Task: estimate the HISS result for N on O's site in monoclinic HfO2 (P21/c) (on the O site with 3 Hf neighbours at a mean 2.08 Å, net spin 0 μB at charge +3 and 1 μB at charge +2, in a metastable form at charge +2) (remark: one charge is never the lowest (negative U); a lower electronic state was found; the carrier changes its orbital on the way; one vibration describes it poorly; from an extrapolated curve; such barriers missed their lab check, and real ones can be far lower).
Answer: classical thermal barrier for electron capture from the 1D configuration-coordinate model, starting charge state +3 0.00 eV